Within transition-state theory with Eckart tunneling on PW6B95-D3(BJ)//ωB97X-D3(BJ), the gas-phase ligand exchange Ir(acac)(CO)2 + TiCl4 → IrCl(CO)2 + Ti(acac)Cl3 (acac: acetylacetonate) (remark: not checked against measurements) is found to have a log₁₀ of the rate coefficient in cm³ molecule⁻¹ s⁻¹ at 100 °C in the high-pressure limit of -18.3, a log₁₀ of the rate coefficient in cm³ molecule⁻¹ s⁻¹ at 200 °C in the high-pressure limit of -17.7, a log₁₀ of the rate coefficient in cm³ molecule⁻¹ s⁻¹ at 300 °C in the high-pressure limit of -17.2 and a log₁₀ of the rate coefficient in cm³ molecule⁻¹ s⁻¹ at 400 °C in the high-pressure limit of -16.9.
Within transition-state theory with Eckart tunneling on PBE0-D3(BJ)//ωB97X-D3(BJ), the gas-phase ligand exchange Ru(CH2CHCH2)2(cod) + SiH2Cl2 → Ru(CH2CHCH2)(cod)Cl + SiH2ClCH2CHCH2 (cod: 1,5-cyclooctadiene) (remark: not checked against measurements; part of the path wasn't followed, so the barrier may be higher) is found to have a log₁₀ of the rate coefficient in cm³ molecule⁻¹ s⁻¹ at 100 °C in the high-pressure limit of -33.3, a log₁₀ of the rate coefficient in cm³ molecule⁻¹ s⁻¹ at 200 °C in the high-pressure limit of -29.4, a log₁₀ of the rate coefficient in cm³ molecule⁻¹ s⁻¹ at 300 °C in the high-pressure limit of -26.9 and a log₁₀ of the rate coefficient in cm³ molecule⁻¹ s⁻¹ at 400 °C in the high-pressure limit of -25.1.
the gas-phase abstraction Co(Me-amd)2 + H → Co(CH3NC(CH3)NCH2)(Me-amd) + H2 (Me-amd: N,N'-dimethylacetamidinate) was studied in transition-state theory with Eckart tunneling on r²SCAN-D4//ωB97X-D3(BJ) (remark: not checked against measurements; spin-contaminated; part of the path wasn't followed, so the barrier may be higher; overstated, as the saddle lies below the reactants), where its log₁₀ of the rate coefficient in cm³ molecule⁻¹ s⁻¹ at 100 °C in the high-pressure limit equals -8.7, its log₁₀ of the rate coefficient in cm³ molecule⁻¹ s⁻¹ at 200 °C in the high-pressure limit equals -8.6, its log₁₀ of the rate coefficient in cm³ molecule⁻¹ s⁻¹ at 300 °C in the high-pressure limit equals -8.6 and its log₁₀ of the rate coefficient in cm³ molecule⁻¹ s⁻¹ at 400 °C in the high-pressure limit equals -8.5.
the MoCl3 + SiCl4 abstraction channel of the gas-phase MoCl4 + SiCl3 reaction was studied in transition-state theory with Eckart tunneling on ωB97M-V//ωB97X-D3(BJ) (remark: not checked against measurements; overstated, as the saddle lies below the reactants), where its log₁₀ of the rate coefficient in cm³ molecule⁻¹ s⁻¹ at 100 °C in the high-pressure limit equals -12.3, its log₁₀ of the rate coefficient in cm³ molecule⁻¹ s⁻¹ at 200 °C in the high-pressure limit equals -13.0, its log₁₀ of the rate coefficient in cm³ molecule⁻¹ s⁻¹ at 300 °C in the high-pressure limit equals -13.4 and its log₁₀ of the rate coefficient in cm³ molecule⁻¹ s⁻¹ at 400 °C in the high-pressure limit equals -13.7.
the gas-phase ligand exchange SiH2(CH3)(N(CH3)2) + BH3 → SiH3N(CH3)2 + BH2CH3 was studied in transition-state theory with Eckart tunneling on r²SCAN-D4//ωB97X-D3(BJ) (remark: not checked against measurements), where its log₁₀ of the rate coefficient in cm³ molecule⁻¹ s⁻¹ at 100 °C in the high-pressure limit equals -16.8, its log₁₀ of the rate coefficient in cm³ molecule⁻¹ s⁻¹ at 200 °C in the high-pressure limit equals -16.3, its log₁₀ of the rate coefficient in cm³ molecule⁻¹ s⁻¹ at 300 °C in the high-pressure limit equals -15.9 and its log₁₀ of the rate coefficient in cm³ molecule⁻¹ s⁻¹ at 400 °C in the high-pressure limit equals -15.6.
Within transition-state theory with Eckart tunneling on r²SCAN-D4//ωB97X-D3(BJ), the ligand redistribution ReF6(g) + BH3(g) → ReHF5(g) + BH2F(g) (remark: not checked against measurements; strong spin-orbit coupling is left out) is found to have a log₁₀ of the rate coefficient in cm³ molecule⁻¹ s⁻¹ at 100 °C in the high-pressure limit of -15.7, a log₁₀ of the rate coefficient in cm³ molecule⁻¹ s⁻¹ at 200 °C in the high-pressure limit of -15.1, a log₁₀ of the rate coefficient in cm³ molecule⁻¹ s⁻¹ at 300 °C in the high-pressure limit of -14.6 and a log₁₀ of the rate coefficient in cm³ molecule⁻¹ s⁻¹ at 400 °C in the high-pressure limit of -14.2.
the formation of CoH(OH)Cl2 from CoCl2 and H2O by gas-phase oxidative addition was studied in transition-state theory with Eckart tunneling on ωB97M-V//ωB97X-D3(BJ) (remark: this method missed its lab check on rates; needs a change of spin, so may be far slower; may be far slower at low pressure; a path in another spin may be far faster), where its log10 reaction rate constant at 100 °C in the infinite-pressure limit (spin-doublet route, k in cm³ molecule⁻¹ s⁻¹) equals -51.8, its log10 reaction rate constant at 200 °C in the infinite-pressure limit (spin-doublet route, k in cm³ molecule⁻¹ s⁻¹) equals -43.4, its log10 reaction rate constant at 300 °C in the infinite-pressure limit (spin-doublet route, k in cm³ molecule⁻¹ s⁻¹) equals -37.9 and its log10 reaction rate constant at 400 °C in the infinite-pressure limit (spin-doublet route, k in cm³ molecule⁻¹ s⁻¹) equals -34.0.
the protonolysis reaction W(CH3)6(g) + HBr(g) → W(CH3)5Br(g) + CH4(g) was studied in transition-state theory with Eckart tunneling on PBE0-D3(BJ)//ωB97X-D3(BJ) (remark: the same calculation in ωB97M-V missed its lab check on rates), where its log₁₀ of the rate coefficient in cm³ molecule⁻¹ s⁻¹ at 100 °C in the high-pressure limit equals -18.8, its log₁₀ of the rate coefficient in cm³ molecule⁻¹ s⁻¹ at 200 °C in the high-pressure limit equals -17.8, its log₁₀ of the rate coefficient in cm³ molecule⁻¹ s⁻¹ at 300 °C in the high-pressure limit equals -17.2 and its log₁₀ of the rate coefficient in cm³ molecule⁻¹ s⁻¹ at 400 °C in the high-pressure limit equals -16.7.
the gas-phase ligand exchange Ti(CH3)2CpCl + Al(CH3)3 → Ti(CH3)3Cp + Al(CH3)2Cl was studied in transition-state theory with Eckart tunneling on PW6B95-D3(BJ)//ωB97X-D3(BJ) (remark: not checked against measurements; overstated, as the saddle lies below the reactants), where its log₁₀ of the rate coefficient in cm³ molecule⁻¹ s⁻¹ at 100 °C in the high-pressure limit equals -13.3, its log₁₀ of the rate coefficient in cm³ molecule⁻¹ s⁻¹ at 200 °C in the high-pressure limit equals -12.7, its log₁₀ of the rate coefficient in cm³ molecule⁻¹ s⁻¹ at 300 °C in the high-pressure limit equals -13.0 and its log₁₀ of the rate coefficient in cm³ molecule⁻¹ s⁻¹ at 400 °C in the high-pressure limit equals -13.4.
Within transition-state theory with Eckart tunneling on ωB97M-V//ωB97X-D3(BJ), the gas-phase protolysis SiBr4 + (CH3)2NNH2 → SiBr3NHN(CH3)2 + HBr (remark: this method missed its lab check on rates; part of the path wasn't followed, so the barrier may be higher) is found to have a log₁₀ of the rate coefficient in cm³ molecule⁻¹ s⁻¹ at 100 °C in the high-pressure limit of -22.4, a log₁₀ of the rate coefficient in cm³ molecule⁻¹ s⁻¹ at 200 °C in the high-pressure limit of -20.9, a log₁₀ of the rate coefficient in cm³ molecule⁻¹ s⁻¹ at 300 °C in the high-pressure limit of -19.9 and a log₁₀ of the rate coefficient in cm³ molecule⁻¹ s⁻¹ at 400 °C in the high-pressure limit of -19.2.
gas-phase Ir(Me-amd)(CO)2 + Cl -> Ir(CH3NC(CH2)NCH3)(CO)2 + HCl (Me-amd: N,N'-dimethylacetamidinate) was studied in transition-state theory with Eckart tunneling on PW6B95-D3(BJ)//ωB97X-D3(BJ) (remark: not checked against measurements; overstated, as the saddle lies below the reactants; the pair may be trapped as a complex), where its log₁₀ of the rate coefficient in cm³ molecule⁻¹ s⁻¹ at 100 °C in the high-pressure limit equals -9.5, its log₁₀ of the rate coefficient in cm³ molecule⁻¹ s⁻¹ at 200 °C in the high-pressure limit equals -9.6, its log₁₀ of the rate coefficient in cm³ molecule⁻¹ s⁻¹ at 300 °C in the high-pressure limit equals -9.9 and its log₁₀ of the rate coefficient in cm³ molecule⁻¹ s⁻¹ at 400 °C in the high-pressure limit equals -10.1.
Within transition-state theory with Eckart tunneling on ωB97M-V//ωB97X-D3(BJ), the vapor-phase protonolysis of V(N(CH3)2)4 with HCOOH, yielding V(N(CH3)2)3(HCOO) + HN(CH3)2 (remark: this method missed its lab check on rates; overstated, as the saddle lies below the reactants) is found to have a log₁₀ of the rate coefficient in cm³ molecule⁻¹ s⁻¹ at 100 °C in the high-pressure limit of -11.7, a log₁₀ of the rate coefficient in cm³ molecule⁻¹ s⁻¹ at 200 °C in the high-pressure limit of -12.4, a log₁₀ of the rate coefficient in cm³ molecule⁻¹ s⁻¹ at 300 °C in the high-pressure limit of -12.9 and a log₁₀ of the rate coefficient in cm³ molecule⁻¹ s⁻¹ at 400 °C in the high-pressure limit of -13.2.
the protonolysis reaction Nb(CH3)3Cl2(g) + HCOOH(g) → Nb(HCOO)(CH3)2Cl2(g) + CH4(g) was studied in transition-state theory with Eckart tunneling on CCSD(T)//ωB97X-D3(BJ) (remark: the same calculation in ωB97M-V missed its lab check on rates; its basis overbinds saddles with such heavy atoms, so the barrier is probably too low), where its log₁₀ of the rate coefficient in cm³ molecule⁻¹ s⁻¹ at 100 °C in the high-pressure limit equals -17.2, its log₁₀ of the rate coefficient in cm³ molecule⁻¹ s⁻¹ at 200 °C in the high-pressure limit equals -16.8, its log₁₀ of the rate coefficient in cm³ molecule⁻¹ s⁻¹ at 300 °C in the high-pressure limit equals -16.5 and its log₁₀ of the rate coefficient in cm³ molecule⁻¹ s⁻¹ at 400 °C in the high-pressure limit equals -16.3.
Within transition-state theory with Eckart tunneling on r²SCAN-D4//ωB97X-D3(BJ), the gas-phase protolysis ZrCl4 + (CH3)2NNH2 → Zr(CH3N(CH3)NH)Cl3 + HCl (remark: the same calculation in ωB97M-V missed its lab check on rates) is found to have a log₁₀ of the rate coefficient in cm³ molecule⁻¹ s⁻¹ at 100 °C in the high-pressure limit of -16.2, a log₁₀ of the rate coefficient in cm³ molecule⁻¹ s⁻¹ at 200 °C in the high-pressure limit of -15.9, a log₁₀ of the rate coefficient in cm³ molecule⁻¹ s⁻¹ at 300 °C in the high-pressure limit of -15.6 and a log₁₀ of the rate coefficient in cm³ molecule⁻¹ s⁻¹ at 400 °C in the high-pressure limit of -15.5.
the gas-phase abstraction Rh(MeCp)(chd) + O → Rh(cyclo[C(CH2)CHCHCHCH])(chd) + OH (chd: 1,3-cyclohexadiene) was studied in transition-state theory with Eckart tunneling on ωB97M-V//ωB97X-D3(BJ) (remark: not checked against measurements; in ωB97M-V at 300 °C it's limited by collisions, so only an upper bound; a far lower saddle may exist; overstated, as the saddle lies below the reactants; the pair may be trapped as a complex), where its log₁₀ of the rate coefficient in cm³ molecule⁻¹ s⁻¹ at 100 °C in the high-pressure limit equals -9.2, its log₁₀ of the rate coefficient in cm³ molecule⁻¹ s⁻¹ at 200 °C in the high-pressure limit equals -9.2, its log₁₀ of the rate coefficient in cm³ molecule⁻¹ s⁻¹ at 300 °C in the high-pressure limit equals -9.2 and its log₁₀ of the rate coefficient in cm³ molecule⁻¹ s⁻¹ at 400 °C in the high-pressure limit equals -9.1.
Within transition-state theory with Eckart tunneling on CCSD(T)//ωB97X-D3(BJ), the protonolysis reaction Zn(C2H5)(OH)(g) + H2O(g) → Zn(OH)2(g) + C2H6(g) (remark: the same calculation in ωB97M-V missed its lab check on rates; its basis overbinds saddles with such heavy atoms, so the barrier is probably too low) is found to have a log₁₀ of the rate coefficient in cm³ molecule⁻¹ s⁻¹ at 100 °C in the high-pressure limit of -24.9, a log₁₀ of the rate coefficient in cm³ molecule⁻¹ s⁻¹ at 200 °C in the high-pressure limit of -22.6, a log₁₀ of the rate coefficient in cm³ molecule⁻¹ s⁻¹ at 300 °C in the high-pressure limit of -21.0 and a log₁₀ of the rate coefficient in cm³ molecule⁻¹ s⁻¹ at 400 °C in the high-pressure limit of -19.8.
the ligand redistribution SiHCl(CH3)2(g) + Al(CH3)3(g) → SiH(CH3)3(g) + Al(CH3)2Cl(g) was studied in transition-state theory with Eckart tunneling on PW6B95-D3(BJ)//ωB97X-D3(BJ) (remark: not checked against measurements), where its log₁₀ of the rate coefficient in cm³ molecule⁻¹ s⁻¹ at 100 °C in the high-pressure limit equals -25.6, its log₁₀ of the rate coefficient in cm³ molecule⁻¹ s⁻¹ at 200 °C in the high-pressure limit equals -23.4, its log₁₀ of the rate coefficient in cm³ molecule⁻¹ s⁻¹ at 300 °C in the high-pressure limit equals -21.9 and its log₁₀ of the rate coefficient in cm³ molecule⁻¹ s⁻¹ at 400 °C in the high-pressure limit equals -20.9.
Within transition-state theory with Eckart tunneling on CCSD(T)//ωB97X-D3(BJ), the protonolysis reaction GeH4(g) + CH3SH(g) → GeH3SCH3(g) + H2(g) (remark: the same calculation in ωB97M-V missed its lab check on rates; its basis overbinds saddles with such heavy atoms, so the barrier is probably too low) is found to have a log₁₀ of the rate coefficient in cm³ molecule⁻¹ s⁻¹ at 100 °C in the high-pressure limit of -43.1, a log₁₀ of the rate coefficient in cm³ molecule⁻¹ s⁻¹ at 200 °C in the high-pressure limit of -37.0, a log₁₀ of the rate coefficient in cm³ molecule⁻¹ s⁻¹ at 300 °C in the high-pressure limit of -32.8 and a log₁₀ of the rate coefficient in cm³ molecule⁻¹ s⁻¹ at 400 °C in the high-pressure limit of -29.7.
Within transition-state theory with Eckart tunneling on r²SCAN-D4//ωB97X-D3(BJ), the gas-phase reaction of Ta((CH3)3CN)(N(CH3)2)3 with SiH2Cl2 giving Ta((CH3)3CN)(N(CH3)2)2(SiHCl2) and HN(CH3)2 (remark: not checked against measurements) is found to have a log₁₀ of the rate coefficient in cm³ molecule⁻¹ s⁻¹ at 100 °C in the high-pressure limit of -26.3, a log₁₀ of the rate coefficient in cm³ molecule⁻¹ s⁻¹ at 200 °C in the high-pressure limit of -24.0, a log₁₀ of the rate coefficient in cm³ molecule⁻¹ s⁻¹ at 300 °C in the high-pressure limit of -22.5 and a log₁₀ of the rate coefficient in cm³ molecule⁻¹ s⁻¹ at 400 °C in the high-pressure limit of -21.4.
the gas-phase oxidative addition Ir(C2H4)Cp + CH4 → IrH(C2H4)(CH3)Cp was studied in transition-state theory with Eckart tunneling on CCSD(T)//ωB97X-D3(BJ) (remark: the same calculation in ωB97M-V missed its lab check on rates; overstated, as the saddle lies below the reactants; may be far slower at low pressure; its basis overbinds saddles with such heavy atoms, so the barrier is probably too low), where its log₁₀ of the rate coefficient in cm³ molecule⁻¹ s⁻¹ at 100 °C in the high-pressure limit equals -9.4, its log₁₀ of the rate coefficient in cm³ molecule⁻¹ s⁻¹ at 200 °C in the high-pressure limit equals -10.0, its log₁₀ of the rate coefficient in cm³ molecule⁻¹ s⁻¹ at 300 °C in the high-pressure limit equals -10.4 and its log₁₀ of the rate coefficient in cm³ molecule⁻¹ s⁻¹ at 400 °C in the high-pressure limit equals -10.7.
Within transition-state theory with Eckart tunneling on CCSD(T)//ωB97X-D3(BJ), gas-phase protolytic ligand exchange between TiF4 and CH3C(O)OH forming Ti(CH3C(O)O)F3 and HF (remark: the same calculation in ωB97M-V missed its lab check on rates; its basis overbinds saddles with such heavy atoms, so the barrier is probably too low) is found to have a log₁₀ of the rate coefficient in cm³ molecule⁻¹ s⁻¹ at 100 °C in the high-pressure limit of -15.9, a log₁₀ of the rate coefficient in cm³ molecule⁻¹ s⁻¹ at 200 °C in the high-pressure limit of -15.5, a log₁₀ of the rate coefficient in cm³ molecule⁻¹ s⁻¹ at 300 °C in the high-pressure limit of -15.3 and a log₁₀ of the rate coefficient in cm³ molecule⁻¹ s⁻¹ at 400 °C in the high-pressure limit of -15.0.
Within transition-state theory with Eckart tunneling on PBE0-D3(BJ)//ωB97X-D3(BJ), the gas-phase silylation Co(tmeda)Cl2 + SiHCl3 → Co(SiCl3)(tmeda)Cl + HCl (tmeda: tetramethylethylenediamine) (remark: not checked against measurements) is found to have a log₁₀ of the rate coefficient in cm³ molecule⁻¹ s⁻¹ at 100 °C in the high-pressure limit of -34.8, a log₁₀ of the rate coefficient in cm³ molecule⁻¹ s⁻¹ at 200 °C in the high-pressure limit of -30.7, a log₁₀ of the rate coefficient in cm³ molecule⁻¹ s⁻¹ at 300 °C in the high-pressure limit of -28.0 and a log₁₀ of the rate coefficient in cm³ molecule⁻¹ s⁻¹ at 400 °C in the high-pressure limit of -26.1.
Within transition-state theory with Eckart tunneling on r²SCAN-D4//ωB97X-D3(BJ), the gas-phase protolysis Pt(MeCp)(CH3)3 + CH3C(O)OH → Pt(CH3C(O)O)(CH3)3 + MeCpH (MeCpH: 1-methylcyclopentadiene) (remark: the same calculation in ωB97M-V missed its lab check on rates; part of the path wasn't followed, so the barrier may be higher) is found to have a log₁₀ of the rate coefficient in cm³ molecule⁻¹ s⁻¹ at 100 °C in the high-pressure limit of -21.2, a log₁₀ of the rate coefficient in cm³ molecule⁻¹ s⁻¹ at 200 °C in the high-pressure limit of -20.0, a log₁₀ of the rate coefficient in cm³ molecule⁻¹ s⁻¹ at 300 °C in the high-pressure limit of -19.1 and a log₁₀ of the rate coefficient in cm³ molecule⁻¹ s⁻¹ at 400 °C in the high-pressure limit of -18.5.
Within transition-state theory with Eckart tunneling on PW6B95-D3(BJ)//ωB97X-D3(BJ), the gas-phase oxidative addition RhCl3 + CH3CH2I → Rh(C2H5)Cl3I (remark: the same calculation in ωB97M-V missed its lab check on rates; a ground state's spin is unsure; needs a change of spin, so may be far slower; another path, which needs no crossing of spins, may set the rate; may be far slower at low pressure; backside and radical paths weren't searched) is found to have a log₁₀ k∞ at 100 °C (triplet PES, k∞ in cm³ molec⁻¹ s⁻¹) of -16.6, a log₁₀ k∞ at 200 °C (triplet PES, k∞ in cm³ molec⁻¹ s⁻¹) of -16.1, a log₁₀ k∞ at 300 °C (triplet PES, k∞ in cm³ molec⁻¹ s⁻¹) of -15.7 and a log₁₀ k∞ at 400 °C (triplet PES, k∞ in cm³ molec⁻¹ s⁻¹) of -15.4.
Within transition-state theory with Eckart tunneling on PW6B95-D3(BJ)//ωB97X-D3(BJ), the gas-phase reaction Ti(N(CH3)2)4 + SiH3NHSiH3 → Ti(N(SiH3)2)(N(CH3)2)3 + HN(CH3)2 (second reactant: a molecular model of an imide bridge; surface modeled: silicon nitride) (remark: not checked against measurements; one step's saddle wasn't found in DFT) is found to have a log₁₀ of the rate coefficient in cm³ molecule⁻¹ s⁻¹ at 100 °C in the high-pressure limit of -21.3, a log₁₀ of the rate coefficient in cm³ molecule⁻¹ s⁻¹ at 200 °C in the high-pressure limit of -20.2, a log₁₀ of the rate coefficient in cm³ molecule⁻¹ s⁻¹ at 300 °C in the high-pressure limit of -19.4 and a log₁₀ of the rate coefficient in cm³ molecule⁻¹ s⁻¹ at 400 °C in the high-pressure limit of -18.8.
Within transition-state theory with Eckart tunneling on r²SCAN-D4//ωB97X-D3(BJ) (ωB97X-V for some structures), the gas-phase addition Mo((CH3)3CN)2Cl2 + N2H4 → Mo((CH3)3CNH)((CH3)3CN)(NH2NH)Cl2 (remark: not checked against measurements; may be far slower at low pressure) is found to have a log₁₀ of the rate coefficient in cm³ molecule⁻¹ s⁻¹ at 100 °C in the high-pressure limit of -21.1, a log₁₀ of the rate coefficient in cm³ molecule⁻¹ s⁻¹ at 200 °C in the high-pressure limit of -20.1, a log₁₀ of the rate coefficient in cm³ molecule⁻¹ s⁻¹ at 300 °C in the high-pressure limit of -19.3 and a log₁₀ of the rate coefficient in cm³ molecule⁻¹ s⁻¹ at 400 °C in the high-pressure limit of -18.7.
Within transition-state theory with Eckart tunneling on r²SCAN-D4//ωB97X-D3(BJ), the ligand redistribution InHF2(g) + SiH4(g) → InH2F(g) + SiH3F(g) (remark: not checked against measurements; overstated, as the saddle lies below the reactants) is found to have a log₁₀ of the rate coefficient in cm³ molecule⁻¹ s⁻¹ at 100 °C in the high-pressure limit of -12.8, a log₁₀ of the rate coefficient in cm³ molecule⁻¹ s⁻¹ at 200 °C in the high-pressure limit of -12.8, a log₁₀ of the rate coefficient in cm³ molecule⁻¹ s⁻¹ at 300 °C in the high-pressure limit of -12.8 and a log₁₀ of the rate coefficient in cm³ molecule⁻¹ s⁻¹ at 400 °C in the high-pressure limit of -12.8.
Within transition-state theory with Eckart tunneling on ωB97M-V//ωB97X-D3(BJ), the gas-phase ligand exchange SiH2I2 + Al(C2H5)3 → SiH2ICH2CH3 + Al(C2H5)2I (remark: not checked against measurements) is found to have a log₁₀ of the rate coefficient in cm³ molecule⁻¹ s⁻¹ at 100 °C in the high-pressure limit of -24.1, a log₁₀ of the rate coefficient in cm³ molecule⁻¹ s⁻¹ at 200 °C in the high-pressure limit of -22.5, a log₁₀ of the rate coefficient in cm³ molecule⁻¹ s⁻¹ at 300 °C in the high-pressure limit of -21.3 and a log₁₀ of the rate coefficient in cm³ molecule⁻¹ s⁻¹ at 400 °C in the high-pressure limit of -20.5.
the gas-phase addition Mo((CH3)3CN)2Cl2 + BH3 → MoH(BH2NC(CH3)3)((CH3)3CN)Cl2 was studied in transition-state theory with Eckart tunneling on r²SCAN-D4//ωB97X-D3(BJ) (remark: not checked against measurements; in ωB97M-V at 300 °C it's limited by collisions, so only an upper bound; overstated, as the saddle lies below the reactants; may be far slower at low pressure), where its log₁₀ of the rate coefficient in cm³ molecule⁻¹ s⁻¹ at 100 °C in the high-pressure limit equals -9.2, its log₁₀ of the rate coefficient in cm³ molecule⁻¹ s⁻¹ at 200 °C in the high-pressure limit equals -9.2, its log₁₀ of the rate coefficient in cm³ molecule⁻¹ s⁻¹ at 300 °C in the high-pressure limit equals -9.1 and its log₁₀ of the rate coefficient in cm³ molecule⁻¹ s⁻¹ at 400 °C in the high-pressure limit equals -9.1.
Within transition-state theory with Eckart tunneling on PBE0-D3(BJ)//ωB97X-D3(BJ), the ligand redistribution GaF3(g) + SiH(CH3)3(g) → GaHF2(g) + SiF(CH3)3(g) (remark: not checked against measurements; overstated, as the saddle lies below the reactants) is found to have a log₁₀ of the rate coefficient in cm³ molecule⁻¹ s⁻¹ at 100 °C in the high-pressure limit of -11.8, a log₁₀ of the rate coefficient in cm³ molecule⁻¹ s⁻¹ at 200 °C in the high-pressure limit of -12.3, a log₁₀ of the rate coefficient in cm³ molecule⁻¹ s⁻¹ at 300 °C in the high-pressure limit of -12.7 and a log₁₀ of the rate coefficient in cm³ molecule⁻¹ s⁻¹ at 400 °C in the high-pressure limit of -12.9.
Within transition-state theory with Eckart tunneling on PW6B95-D3(BJ)//ωB97X-D3(BJ), the gas-phase oxygen transfer NbHCp2 + N2O → NbH(O)Cp2 + N2 (remark: the same calculation in ωB97M-V missed its lab check on rates; needs a change of spin, so may be far slower; a far lower saddle may exist; overstated, as the saddle lies below the reactants) is found to have a log10 of the high-pressure-limit rate constant (cm³ molecule⁻¹ s⁻¹) for the singlet pathway at 100 °C of -9.4, a log10 of the high-pressure-limit rate constant (cm³ molecule⁻¹ s⁻¹) for the singlet pathway at 200 °C of -9.5, a log10 of the high-pressure-limit rate constant (cm³ molecule⁻¹ s⁻¹) for the singlet pathway at 300 °C of -9.8 and a log10 of the high-pressure-limit rate constant (cm³ molecule⁻¹ s⁻¹) for the singlet pathway at 400 °C of -10.3.
the ligand redistribution SiH3F(g) + BH3(g) → SiH4(g) + BH2F(g) was studied in transition-state theory with Eckart tunneling on r²SCAN-D4//ωB97X-D3(BJ) (remark: not checked against measurements), where its log₁₀ of the rate coefficient in cm³ molecule⁻¹ s⁻¹ at 100 °C in the high-pressure limit equals -18.0, its log₁₀ of the rate coefficient in cm³ molecule⁻¹ s⁻¹ at 200 °C in the high-pressure limit equals -16.9, its log₁₀ of the rate coefficient in cm³ molecule⁻¹ s⁻¹ at 300 °C in the high-pressure limit equals -16.1 and its log₁₀ of the rate coefficient in cm³ molecule⁻¹ s⁻¹ at 400 °C in the high-pressure limit equals -15.6.